First-principles data

Co4Al3Ni3 (P3m1, trigonal) by PBEsol -> average volume per atom 11.5 Å³ per atom